Computed values

## monoclinic Hf-Pd-Pt compound Hf4Pd3Pt [Pm]
r2SCAN results
Hf 5d partial density of states at the Fermi level per eV per Hf atom: 0.87
Pd 4d partial density of states at the Fermi level per eV per Pd atom: 0.12
Pt 5d partial density of states at the Fermi level per eV per Pt atom: 0.11

## monoclinic Mg-Mn-Ga compound Mg6MnGa2 [Cm]
r2SCAN results
nearest-neighbour spacing d(Mn–Mn): 2.75 Å
dNN(Mg–Mn): 2.81 Å
dNN(Mg–Ga): 2.84 Å

## monoclinic SnCo2Y2SiC [Cm]
r2SCAN results
Co-site μ_spin magnitude (incl. SOC): 0.73 Bohr magnetons

## C15H18ClF2NO [C2]
r2SCAN+rVV10 shifted to the HSE06 gap results
energy at which direct absorption first reaches 1 per micrometre: 5.11 eV
computed onset energy in excess of the band gap Eg: 0.07 eV
energy at which direct absorption first reaches 10 per micrometre: 5.31 eV
direct absorption coefficient at 589 nm: 0.00 per μm
photovoltaic efficiency limit of a 0.5 μm film from direct optical transitions: 0.0 %

## tetragonal ScSr2O3F [P4/nmm]
r2SCAN shifted to the HSE06 gap results
RI (long-wavelength limit): 1.80
optical dielectric constant: 3.24
refractive index at a wavelength of 589 nm: 1.83
long-wavelength Δn: 0.000
Δn at 589 nm: 0.002
Vd: 43

## orthorhombic yttrium molybdenum boride YMo3B7 [Pnma]
r2SCAN results
nearest-neighbour spacing d(B–B): 1.75 Å
dNN(Mo–B): 2.23 Å
dNN(Y–B): 2.69 Å

## Ir3PdAl4 [P4/mmm]
r2SCAN results
optical reflectivity R at 450 nm: 36 %
optical reflectivity R at 550 nm: 42 %
optical reflectivity R at 633 nm: 49 %
optical reflectivity R at 650 nm: 51 %

## tetragonal scandium palladium sulfide ScPd5S [P4/mmm]
r2SCAN results
Sc 3d partial density of states at the Fermi level per eV per Sc atom: 0.38
Pd 4d partial density of states at the Fermi level per eV per Pd atom: 0.40
S 3p partial density of states at the Fermi level per eV per S atom: 0.72

## tetragonal barium lanthanum silver oxide Ba2LaAg3O6 [P4/mmm]
r2SCAN results
La 4f PDOS per atom integrated over occupied states: 0.2
occupied La 4f band centre relative to EF: -2.64 eV
O 2p PDOS per atom integrated over occupied states: 5.1
occupied O 2p band centre relative to EF: -2.93 eV

## tetragonal lanthanum ruthenium tin boride LaRu2Sn2B [P4/mmm]
r2SCAN results
shear modulus μ: 83.7 GPa
modulus of elasticity: 209 GPa
lateral contraction ratio ν: 0.25
ρ_calc: 8.69 g/cm^3
bulk modulus: 136 GPa
A^U: 0.20

## tetragonal Sc-Mg-Ag-Au compound Sc2Mg3Ag2Au [P-4m2]
r2SCAN results
color coordinate L*: 76
CIELAB red-green coordinate a*: 1
CIE b*: 4
C*ab: 4

## triclinic C23H29O4P [P1]
HSE06 results
computed energy gap: 5.25 eV